Compound & Space group & Case & Functional & Remark & Result \\
\hline
hexagonal Mn$_{4}$AlSnC$_{2}$ & P$\bar{6}$m2 & - & GGA-PBEsol & not the ground state & average DOS within approximately ±0.4 eV of the Fermi level 0.719 states/eV per atom; near-E$_{F}$ spin polarization -16.39 %; largest atomic spin magnetic moment 1.767 μB \\
rhombohedral Ti$_{3}$Ta$_{2}$Al$_{2}$C$_{3}$ & R3m & Sn substitutional on Al (next to 6 Al, 3 Ta and 3 Ti), sublattice concentration 1/8 & r²SCAN & - & average DOS within approximately ±0.4 eV of the Fermi level 0.330 states/eV per atom \\
orthorhombic Nb$_{5}$Ge$_{2}$Sb & Fmmm & As substitutional on Sb, sublattice concentration 1/4 & TM & - & average DOS within approximately ±0.4 eV of the Fermi level 0.567 states/eV per atom \\
tetragonal TiTaAl$_{4}$ & I$\bar{4}$m2 & Sn substitutional on Al (next to 8 Al and 4 Ti), sublattice concentration 1/16 & r²SCAN & - & average DOS within approximately ±0.4 eV of the Fermi level 0.475 states/eV per atom \\
hexagonal Sr$_{7}$Au$_{3}$ & P6$_{3}$mc & - & r²SCAN & - & average DOS within approximately ±0.4 eV of the Fermi level 0.795 states/eV per atom \\
tetragonal Ba$_{8}$Mg & I4/mmm & neutral vacancy on the Ba sublattice (next to 13 Ba and 1 Mg), 27 atoms per supercell & OFR2 & - & average DOS within approximately ±0.4 eV of the Fermi level 1.579 states/eV per atom \\
hexagonal ZrOs$_{3}$B$_{2}$ & P6/mmm & - & WC & - & average DOS within approximately ±0.4 eV of the Fermi level 0.610 states/eV per atom \\
trigonal La$_{2}$Pd$_{4}$InAl & P$\bar{3}$m1 & - & HSE & - & average DOS within approximately ±0.4 eV of the Fermi level 0.396 states/eV per atom \\
tetragonal DyCoIn$_{5}$ & P4/mmm & Cd substitutional on In (12-fold site), sublattice concentration 1/20 & GGA-PBEsol & - & average DOS within approximately ±0.4 eV of the Fermi level 1.025 states/eV per atom; near-E$_{F}$ spin polarization -58.68 %; largest atomic spin magnetic moment 4.667 μB \\
cubic Ag$_{3}$AsO$_{4}$ & P$\bar{4}$3n & Sc substitutional on As, sublattice concentration 1/4 & r²SCAN & - & average DOS within approximately ±0.4 eV of the Fermi level 0.401 states/eV per atom \\
tetragonal TiCo$_{2}$Al$_{5}$ & I4/mmm & Ni substitutional on Co, sublattice concentration 1/8 & r²SCAN & - & average DOS within approximately ±0.4 eV of the Fermi level 0.430 states/eV per atom \\
Hf$_{2}$NbTe$_{6}$ & - & neutral vacancy on the Te sublattice (next to 1 Hf and 2 Nb) in a sheet, 27 atoms per supercell & v2-sregTM & - & average DOS within approximately ±0.4 eV of the Fermi level 0.413 states/eV per atom \\
triclinic NbW$_{3}$Al$_{2}$N$_{6}$ & P1 & - & r2SCAN+SOC & - & average DOS within approximately ±0.4 eV of the Fermi level 0.373 states/eV per atom \\
orthorhombic Hf$_{6}$In$_{5}$Sb & Cmmm & Zn substitutional on In (site 2 of 3), sublattice concentration 1/15 & r²SCAN & - & average DOS within approximately ±0.4 eV of the Fermi level 0.562 states/eV per atom \\
monoclinic In$_{8}$N$_{5}$P$_{3}$ & Pm & Ga substitutional on In (site 5 of 8), sublattice concentration 1/16 & r²SCAN & - & average DOS within approximately ±0.4 eV of the Fermi level 0.068 states/eV per atom \\
monoclinic MnNi$_{4}$Si$_{4}$Ge$_{2}$ & C2 & - & HSE & - & average DOS within approximately ±0.4 eV of the Fermi level 0.262 states/eV per atom; near-E$_{F}$ spin polarization -14.90 %; largest atomic spin magnetic moment 4.350 μB \\